DFT results

Q: What does PBEsol on r2SCAN geometries give for the recoil ejection of MoCl from the surface of Cl/Mo(110) at a coverage of 4.8 atoms/nm² (collective kick of the MoCl unit (shared ligands in) along the surface normal, outward, 10 Mo–Mo, 1 Mo–Cl and 2 Cl–Mo bonds to the surface, Mo at −1.82 Å relative to the highest atom, 0.84 nm² cell, 0 K) (remark: the same calculation in r2SCAN missed its lab check on differences between elements' cohesive energies)?
A: The energy required to fully detach neutral MoCl without re-optimisation of either fragment is 9.88 eV.

Q: What does RPBE on r2SCAN geometries give for the recoil ejection of H from the surface of Ge(110), with one H on each top Ge atom (kick along the outward normal to the H atom, which has 1 H-Ge bond to the surface and is outermost, 1.36 nm² cell at 0 K) (remark: the same calculation in r2SCAN missed its lab check on differences between elements' cohesive energies)?
A: The E_removal (neutral H to infinite separation, unrelaxed) is 2.94 eV.

Task: estimate the r2SCAN result for the recoil ejection of HfCl from the surface of rearranged form of bare monoclinic HfO2(001), then modified (O replaced by 2 Cl: 2.8 per nm²) (kick along the outward normal to the group HfCl as a whole, which has 3 Hf-O and 1 Hf-Cl bonds to the surface and whose Hf lies 2.27 Å below the highest atom, 1.06 nm² cell at 0 K) (remark: not checked against measurements).
Answer: energy required to fully detach neutral HfCl without re-optimisation of either fragment 18.41 eV

Q: What does RPBE on r2SCAN geometries give for the recoil ejection of CuCl from the surface of initially bare Cu(111), then modified (added Cl: 9.1 per nm²) (kick along the outward normal to the group CuCl as a whole with ligands that it shared with its neighbours, which has 9 Cu-Cu, 2 Cu-Cl and 2 Cl-Cu bonds to the surface and whose Cu lies 1.60 Å below the highest atom, 0.66 nm² cell at 0 K) (remark: the same calculation in r2SCAN missed its lab check on differences between elements' cohesive energies)?
A: The energy required to fully detach neutral CuCl without re-optimisation of either fragment is 2.36 eV.

Q: What does RPBE on r2SCAN geometries give for the recoil ejection of SiO from the surface of Si0.5Ge0.5(100)-(2 × 1) with singly H-capped dimer atoms and 3.3 × 10¹⁴ cm⁻² of added O (collective kick of the SiO unit (shared ligands in) along the surface normal, outward, 3 Si–Ge and 1 O–Si bonds to the surface, Si at −3.54 Å relative to the highest atom, 1.22 nm² cell, 0 K) (remark: not checked against measurements)?
A: The energy required to fully detach neutral SiO without re-optimisation of either fragment is 6.24 eV.

Q: What does r2SCAN+rVV10 on r2SCAN geometries give for the recoil ejection of Si2HF3 from the surface of Si(111), with one H on each top Si atom, then modified (added HF: 2.6 per nm²) (kick along the outward normal to the group Si2HF3 as a whole, which has 2 Si-Si bonds to the surface and whose Si lies 2.96 Å below the highest atom, 1.15 nm² cell at 0 K) (remark: the same calculation in r2SCAN missed its lab check on differences between elements' cohesive energies)?
A: The energy required to fully detach neutral Si2HF3 without re-optimisation of either fragment is 5.38 eV.

Q: What does PBEsol on r2SCAN geometries give for the recoil ejection of GaF from the surface of reconstructed amorphous InGaZnO4 with OH, plus 0.9 HF per nm² (recoil group: whole GaF, direction: outward normal, Ga-O bonds to surface: 4, depth of group's Ga below highest atom: 1.70 Å, cell: 1.16 nm², temperature: 0 K) (remark: not checked against measurements; a learned potential made the glass)?
A: The energy required to fully detach neutral GaF without re-optimisation of either fragment is 8.37 eV.

Task: estimate the PBEsol on r2SCAN geometries result for the recoil ejection of N from the surface of bare cubic TaN(100) (PKA: outermost N, 5 N-Ta bonds to the surface, polar angle 50° from the outward normal, random unblocked azimuth, 0.77 nm² cell, 0 K) (remark: not checked against measurements).
Answer: E_removal (neutral N to infinite separation, unrelaxed) 8.16 eV

Q: What does HSE06 on r2SCAN geometries give for the recoil ejection of H from the surface of β-Si3N4(0001) with 6.0 OH and 6.0 NH per nm² (kick along the outward normal to the H atom, which has 1 H-N bond to the surface and lies 0.69 Å below the highest atom, 1.50 nm² cell at 0 K) (remark: not checked against measurements)?
A: The E_removal (neutral H to infinite separation, unrelaxed) is 4.97 eV.

Task: estimate the PBEsol on r2SCAN geometries result for the recoil ejection of Si from the surface of α-cristobalite SiO2(101) with 4.9 single silanols per nm², then modified (OH replaced by Cl: 1.2 per nm²) (Si atom 2.77 Å below the topmost atom, with 4 Si-O bonds to the surface, recoil along the outward surface normal, 1.63 nm² cell, 0 K) (remark: not checked against measurements).
Answer: E_removal (neutral Si to infinite separation, unrelaxed) 21.85 eV

Task: estimate the RPBE on r2SCAN geometries result for the recoil ejection of AsH from the surface of OH/H-terminated GaAs(110) surface, with one OH atop every topmost Ga and one H atop every topmost As (recoil group: whole AsH, direction: outward normal, As-Ga bonds to surface: 3, depth of group's As below highest atom: 2.08 Å, cell: 1.35 nm², temperature: 0 K) (remark: not checked against measurements).
Answer: energy required to fully detach neutral AsH without re-optimisation of either fragment 4.35 eV

Q: What does r2SCAN give for the recoil ejection of Mo from the surface of monolayer of MoS2, with one top S in 16 missing (Mo atom 1.55 Å below the topmost atom, with 6 Mo-S bonds to the surface, recoil along the outward surface normal, 1.40 nm² cell, 0 K) (remark: not checked against measurements)?
A: The E_removal (neutral Mo to infinite separation, unrelaxed) is 13.61 eV.

Task: estimate the r2SCAN result for the recoil ejection of W from the surface of initially bare W(110), then modified (added O: 1.2 per nm²) (kick along the outward normal to the W atom, which has 10 W-W and 1 W-O bonds to the surface and lies 1.16 Å below the highest atom, 0.85 nm² cell at 0 K) (remark: this method missed its lab check on differences between elements' cohesive energies; the free atom's calculated spin isn't the real one's).
Answer: E_removal (neutral W to infinite separation, unrelaxed) 10.30 eV

Q: What does r2SCAN give for the recoil ejection of O from the surface of fluorinated rutile GeO2(110), with 5.6 terminal F and 5.6 bridging F per nm² (O atom 1.85 Å below the topmost atom, with 3 O-Ge bonds to the surface, recoil along the outward surface normal, 1.07 nm² cell, 0 K) (remark: not checked against measurements)?
A: The E_removal (neutral O to infinite separation, unrelaxed) is 7.83 eV.

Q: What does r2SCAN give for the recoil ejection of MgF4 from the surface of F-modified MgO(100) (O → 2 F, 11.4 per nm²), initially bare (outward-normal kick to the whole MgF4 group incl. shared ligands, 1 Mg-F and 7 F-Mg bonds to the surface, Mg 0.45 Å below the highest atom, 1.41 nm² cell, 0 K) (remark: not checked against measurements)?
A: The energy required to fully detach neutral MgF4 without re-optimisation of either fragment is 18.55 eV.

Task: estimate the PBEsol on r2SCAN geometries result for the recoil ejection of AlF from the surface of fluorinated α-Al2O3(0001), with 15.3 bridging F per nm², then modified (O replaced by 2 F: 2.9 per nm²) (kick along the outward normal to the group AlF as a whole, which has 5 Al-F bonds to the surface and whose Al lies 1.35 Å below the highest atom, 1.37 nm² cell at 0 K) (remark: not checked against measurements).
Answer: energy required to fully detach neutral AlF without re-optimisation of either fragment 13.13 eV

Q: What does PBEsol on r2SCAN geometries give for the recoil ejection of AlCl from the surface of Cl/Al(111) at a coverage of 4.8 atoms/nm² (kick along the outward normal to the group fragment of 1 Al and 1 Cl as a whole with ligands that it shared with its neighbours, which has 9 Al-Al and 1 Cl-Al bonds to the surface and whose Al lies 5.60 Å below the highest atom, 0.83 nm² cell at 0 K) (remark: the same calculation in r2SCAN missed its lab check on differences between elements' cohesive energies)?
A: The frozen-atom removal energy (to take neutral fragment of 1 Al and 1 Cl far away with every atom frozen) is 5.12 eV.

Task: estimate the HSE06 on r2SCAN geometries result for the recoil ejection of F from the surface of fluorinated rutile SnO2(110), with 4.7 terminal F and 4.7 bridging F per nm² (primary knock-on atom F in the topmost position, 1 F–Sn bond to the slab, directed along the normal toward vacuum, 1.29 nm² cell, 0 K) (remark: not checked against measurements; not converged with the k-mesh).
Answer: E_removal (neutral F to infinite separation, unrelaxed) 4.21 eV